Computed values

fluorinated monoclinic HfO2(001), with 7.6 bridging F per nm², B atom (in B2H6; bonded to 4 H, and to Hf of the surface) of reacted B2H6 (rearranged), coverage 0.95 per nm²; r²SCAN+rVV10 (remark: one of several forms of this termination; the surface is metastable, as it has a lower form; other products may be lower); d_min(B–H) 1.19 angstrom; maximum bond distance r_max(B–H) 1.29 angstrom; bond length between adsorbate B and surface Hf 2.69 angstrom; height z (z = 0 at the top heavy atom of the adsorbate-free surface) 1.5 angstrom